First-principles data

We ran r2SCAN on HSE06 geometries on the Al_Sn-Zn_Sn complex in rutile tin dioxide (charge -2, spin 1/2, about Cs symmetry, nucleus: Sn with 6 O at 1.99 to 2.12 Å, 3.67 Å from the atom with the most spin) (remark: the isotropic part lacks core polarization) and found that its isotropic ¹¹⁹Sn hyperfine coupling constant A_iso is 19.7 MHz and its anisotropic part (A∥ − a)/2 of the ¹¹⁹Sn hyperfine interaction is -0.43 MHz.